First-principles data

- GePb in F$\bar{4}$3m, No. 216: WC DOS near E$_F$ (about ±0.2 eV) 0.202 states/eV per atom, Fermi-surface average of v$_F$ 8.138 10⁵ m/s